Simulation summary

Task: estimate the WC result for Pt3Se2 (space group R32).
Answer: DOS near EF (about ±0.2 eV) 0.401 states/eV per atom

Q: What does r²SCAN+SOC give for francium lithium sulfide (FrLi3S2) (space group P-3m1)?
A: The hole eff. mass (directional harmonic avg.) is 2.915 mₑ.

Q: What does PBEsol give for Ba3 Bi2 In2 S10 Sr1 (space group Cm)?
A: The static dielectric constant is 23.2.

Q: What does evGW0@r²SCAN give for Ba1 H1 N1 (space group Pnma)?
A: The theoretical direct gap Eg,dir is 2.749 eV.

Task: estimate the PBEsol result for LiZrRhGe (space group F-43m).
Answer: isotropic shear modulus μ (Hill approximation) 71.18 GPa, Hill Young's modulus EH 184.1 GPa, elastic modulus C11 205.8 GPa, elastic modulus C12 119.8 GPa and elastic modulus C44 99.83 GPa

Task: estimate the HSE06 result for As1 Ge1 K1 (space group P3m1).
Answer: theoretical direct gap Eg,dir 0.755 eV

Q: What does r2SCAN give for CaMg2Te3 (space group Immm) (remark: without LO-TO splitting)?
A: The highest-frequency Γ mode without LO–TO splitting is 209 1/cm.

Q: What does PBEsol give for delafossite YCuO2 (space group R-3m)?
A: The formation enthalpy is -2.45 eV atom⁻¹.

Q: What does r2SCAN give for Pb1 Se1 Te4 Zn4 (space group R3m) (using the CdZn4SeTe4 cell parameters) (remark: without LO-TO splitting)?
A: The highest-frequency Γ mode without LO–TO splitting is 229 1/cm.

Task: estimate the PBEsol result for NaScCdCl6 (space group P3).
Answer: me* 1.88 mₑ

Task: estimate the r2SCAN result for beryllium zinc cadmium selenide (Be2ZnCdSe4) (space group Pc).
Answer: hole eff. mass (directional harmonic avg.) 0.435 mₑ, maximum zone-centre phonon frequency ω_max of the modelled cell 504.4 1/cm and enthalpy of mixing ΔH_mix from the Pna21 end members BeZnSe2 and BeCdSe2 6.328 meV/atom

Task: estimate the r2SCAN result for Cu1 Fr5 O2 S1 (space group P4/mmm) (remark: doubtful).
Answer: hole eff. mass (directional harmonic avg.) 2.341 mₑ

Task: estimate the PBEsol result for cesium rubidium magnesium selenide (CsRbMgSe2) (space group I-4m2).
Answer: theoretical electronic band gap 1.12 eV

Task: estimate the LDA result for Sc6Lu2InS3 (space group C2/m).
Answer: DOS near EF (about ±0.4 eV) 1.031 states/eV per atom

Q: What does PBEsol give for GaAl6P7 (space group R3m)?
A: The lowest optical phonon frequency at Γ (imaginary shown as negative) is 50.71 1/cm, the mean high-frequency relative permittivity is 8.619, the directionally averaged lattice thermal conductivity κL at 300 K is 44.38 W m-1 K-1, the κph(300 K) perpendicular to the c axis is 51.98 W m-1 K-1, the lattice contribution to the c-axis thermal conductivity at 300 K is 29.15 W m-1 K-1 and the average κL at 300 K (isotopically pure) is 44.85 W m-1 K-1.

Q: What does MACE-MPA-0 (machine-learned potential) give for strontium aluminum arsenide (Sr3Al2As4) (space group C2/c)?
A: The atomic volume is 27.2 A^3/atom.